Computed values

ordered Sr$_{0.5}$Ca$_{0.5}$GaHF$_4$ [I4/mmm, no. 139], +2% (100) biaxial strain, out-of-plane dimension fixed by DFT (PBEsol) → mean distance to the nearest neighbour 1.944 Å, shortest distance from F to its first shell of neighbours 1.940 Å, longest distance from F to its first shell of neighbours 1.944 Å
Pb$_2$GaNbO$_6$ [P4/mmm, no. 123] by DFT (PBE) → hole mass (harmonic mean over directions) 0.499 m_e
TiTa8AlC6 [P-6m2], +2.4% biaxial strain in the (0001) plane by DFT (PBEsol) → density of states within about 0.4 eV of the Fermi level 0.485 states/eV per atom, largest spin moment on one atom 0.001 μB, energy relative to the unstrained cell 23.12 meV/atom, mean in-plane stress, positive in tension 11.52 GPa, spin polarisation near the Fermi level 1.48 %
Sr$_2$TiIrS$_6$ [I4/m, no. 87] by PW91 → volume 21 Å³ per atom
Mg$_5$ZnO$_6$ [P2/m, no. 10], +2.25% [001]/[100] shear strain by HSE06 hybrid DFT → calculated smallest direct gap 5.383 eV
RuSb4 [P21/c] by r2SCAN meta-GGA → volume 25 Å³ per atom
ordered HfNCl$_{0.5}$Br$_{0.5}$ [Pmm2, no. 25] by optB88-vdW → formation energy -2.2 eV per atom
Fe5Co3PtNi [Amm2] by DFT (PBE) → net magnetic moment 1.9 μB per atom
Pb$_6$S$_5$Se [P-3m1, no. 164] by PET-OMat-S (machine-learned potential) → formation energy -0.6 eV per atom
SnWS2Se2 [P2/m], at 1 GPa by DFT-LDA → density of states within about 0.2 eV of the Fermi level 0.418 states/eV per atom
Cd$_3$SeTe$_2$ [I-4m2, no. 119], uniaxial strain ∥ [100]: -3.6%, transverse dimensions constant by DFT (PBEsol) → mean electron effective mass 0.05 electron masses
ordered InAl$_{0.5}$Ga$_{0.5}$O$_3$ [Cm, no. 8], (001) biaxial strain, ε = -0.75% by DFT (PBEsol) (remark: doubtful) → hole mass (harmonic mean over directions) 3.284 m_e